Computed values

Task: estimate the DFT (r2SCAN) result for the (10-10) facet of Pt-Ga-Al compound Pt2Ga2Al (P3m1).
Answer: surface energy per unit area 1.24 J m⁻²

Task: estimate the hybrid DFT (HSE06) result for AgPN2 (I-42d).
Answer: calculated VBM–CBM gap 3.38 eV

Q: What does DFT (r2SCAN) give for CsCuPTeSe2 (P21/c)?
A: The bulk elastic modulus is 16 GPa.

Q: What does DFT (r2SCAN) give for Tl3InSb2Te2Se4 (311) (C2/m)?
A: The surface energy per unit area is 0.22 J m⁻².